Simulation summary

With rev-vdW-DF2, we obtain for the reaction TaH3Cp2* → TaH3(Cp)* + (Cp)* on N-terminated ε-TaN(10-11) (remark: it probably has a faster way to split) a length of the breaking Ta-C bond in the transition state of 3.19 Å, a modulus of the imaginary harmonic frequency of the transition structure on a rigid slab of 54 cm⁻¹, a Q$_{ads}$^TS (Bader, net) of -1.28 e and an E$_{ZPE}$(TS) − E$_{ZPE}$(IS) of -0.10 eV.